Calculated properties

Crystal  Case  Functional  Remark  Thermodynamic energy threshold E_thr at 0 K [eV]
Cl-atom loss on electron ionization of gaseous TiCl2I (products: TiClI⁺ + Cl + 2 e⁻)  -  B2GP-PLYP-D3(BJ)//ωB97X-D3(BJ)  not checked against measurements  12.34
gas-phase dissociative ionization e⁻ + Sn(tBu)(NMe2)3 → Sn(NMe2)3⁺ + tBu + 2 e⁻  -  PBE0-D3(BJ)//ωB97X-D3(BJ)  not checked against measurements  8.35
dissociative electron attachment to gas-phase FeBr(CO) yielding Fe(CO)⁻ + Br  -  PBE0-D3(BJ)//ωB97X-D3(BJ)  not checked against measurements  3.45
gas-phase dissociative ionization e⁻ + Ta(NtBu)(NMe2)3 → Ta(NtBu)(NMe2)2 + NMe2⁺ + 2 e⁻  -  ωB97M-V//ωB97X-D3(BJ)  not checked against measurements; a ground state's spin is unsure; the ion is taken intact, though it has a lower isomer  12.81
dissociative ionization of gaseous Nb(OH) by electron impact yielding Nb⁺ + OH + 2 e⁻  -  r²SCAN-D4//ωB97X-D3(BJ)  not checked against measurements; an atom's spin-orbit lowering may be too small  11.72
dissociative electron attachment to gas-phase SOCl yielding SO⁻ + Cl  -  ωB97M-V//ωB97X-D3(BJ)  not checked against measurements  1.25
the gas-phase dissociative electron attachment e⁻ + HO2 → OH + O⁻  parent molecule: hydroperoxyl radical  r²SCAN-D4//ωB97X-D3(BJ)  not checked against measurements  1.46
gas-phase dissociative electron attachment e⁻ + ZnH(hmds) → Zn(hmds) + H⁻  hmds: bis(trimethylsilyl)amido  ωB97M-V//ωB97X-D3(BJ)  not checked against measurements  2.76
dissociative electron attachment to gas-phase GaOBr yielding GaBr⁻ + O  -  ωB97M-V//ωB97X-D3(BJ)  not checked against measurements  2.65
gas-phase dissociative ionization e⁻ + GeH3Et → GeH3⁺ + C2H5 + 2 e⁻  -  CCSD(T)//ωB97X-D3(BJ)  not checked against measurements  11.16
electron-impact ion-pair formation from gas-phase AlH(SiH3) giving Al(SiH3)⁺ and H⁻  -  CCSD(T)//ωB97X-D3(BJ)  not checked against measurements  8.87
gas-phase ion-pair formation e⁻ + GeCl2(OMe) → GeCl2⁻ + OCH3⁺ (rearranged) + e⁻  -  B2GP-PLYP-D3(BJ)//ωB97X-D3(BJ)  not checked against measurements  7.50
dissociative electron attachment to gas-phase CuI2 yielding CuI⁻ + I  -  PBE0-D3(BJ)//ωB97X-D3(BJ)  not checked against measurements; the double hybrid and the other functionals disagree  0.48
dissociative electron attachment to gas-phase AlCl3(CO) producing AlCl3⁻ and CO  -  CCSD(T)//ωB97X-D3(BJ)  not checked against measurements  -0.86
gas-phase dissociative electron attachment e⁻ + SiMe3(NHtBu) → SiMe2(NHtBu) + CH3⁻  -  B2GP-PLYP-D3(BJ)//ωB97X-D3(BJ)  not checked against measurements  3.84
the gas-phase dissociative ionization e⁻ + Ga(acac)2 → Ga(acac) + acac⁺ (rearranged) + 2 e⁻  acac: acetylacetonato  ωB97M-V//ωB97X-D3(BJ)  not checked against measurements  10.08
gas-phase AlH⁺ production via e⁻ + AlH(CF3) → AlH⁺ + CF3 + 2e⁻  -  ωB97M-V//ωB97X-D3(BJ)  not checked against measurements  10.01
gas-phase dissociative electron attachment e⁻ + OPh → Ph + O⁻  parent molecule: phenoxyl radical  CCSD(T)//ωB97X-D3(BJ)  not checked against measurements  3.95
the gas-phase dissociative electron attachment e⁻ + ZnCl2(C2H4) → ZnCl2⁻ + C2H4  -  r²SCAN-D4//ωB97X-D3(BJ)  not checked against measurements  -0.84
dissociative electron attachment to gas-phase Mo(O)HCl yielding Cl⁻ and Mo(O)H  -  r²SCAN-D4//ωB97X-D3(BJ)  not checked against measurements  1.14
electron-impact ion-pair formation from gas-phase SiClI2 giving SiI2⁺ and Cl⁻  -  CCSD(T)//ωB97X-D3(BJ)  not checked against measurements  8.04
gas-phase dissociative ionization e⁻ + Si(GeH3)(OMe)3 → Si(OMe)3 + GeH3⁺ + 2 e⁻  -  PBE0-D3(BJ)//ωB97X-D3(BJ)  not checked against measurements  11.23
gas-phase reaction e + MoH2Cl → MoHCl + H⁺ + 2e  -  PBE0-D3(BJ)//ωB97X-D3(BJ)  not checked against measurements  16.00
gas-phase dissociative electron attachment e⁻ + AlMe2(NHMe) → AlMe2 + NHMe⁻  -  B2GP-PLYP-D3(BJ)//ωB97X-D3(BJ)  not checked against measurements  3.97